## CuMgScS₃ (copper magnesium scandium sulfide) in P2₁/m
r2SCAN + SOC results
magnitude of the valence-band spin splitting: 0.00 meV
spin-splitting coefficient α_VB: 0.00 eV Å
conduction-band spin splitting: 0.00 meV
SOC-induced spin-splitting parameter α (conduction band): 0.00 eV Å

## La2Ag7Al3 in P2/m
DFT-r2SCAN results
La 5d electron count per atom (filled states): 2.3
mean energy of the filled lanthanum 5d states measured from the Fermi level: -2.12 eV
La 4f electron count per atom (filled states): 0.1
mean energy of the filled lanthanum 4f states measured from the Fermi level: -2.16 eV
Ag 4d electron count per atom (filled states): 9.8
mean energy of the filled silver 4d states measured from the Fermi level: -5.24 eV

## Na₃PtSb₂ (sodium platinum antimonide) in Immm
r2SCAN+rVV10 results
Pt–Sb nearest-neighbor distance: 2.67 Å
Na–Pt nearest-neighbor distance: 3.11 Å
Na–Sb nearest-neighbor distance: 3.20 Å

## Hf-Ti-Fe compound Hf₂TiFe in Imm2
DFT-r2SCAN results
V/N: 18 Å³ per atom